Task: estimate the vdW-DF2 result for niobium hemicarbide (P-3m1) ((11-20) in-plane biaxial strain of -1%).
Answer: atomic volume 15 Å3/atom

Q: What does HISS give for carbon dioxide (Pbcn) (at 6 gigapascals)?
A: The effective mass of electrons is 1.02 m₀.

Task: estimate the r²SCAN result for potassium hexafluorophosphate (R-3) (shear strain of +1.8% between the [0001] and [11-20] directions).
Answer: mean nearest-neighbour (NN) spacing 1.771 Å, smallest first-neighbour distance of fluorine 1.617 Å and distance from F to its farthest first-shell neighbor 1.618 Å

Q: What does evGW@r²SCAN give for K3Mg2F7 (I4/mmm)?
A: The strong optical absorption onset E_onset at 10 μm⁻¹ is 12.60 eV, the reflectance R at λ = 589 nm is 1.989 %, the RI at 589 nm is 1.328, the Im(ñ) at 589 nm is 0.000, the RI at 193 nm is 1.355 and the Im(ñ) at 193 nm is 0.000.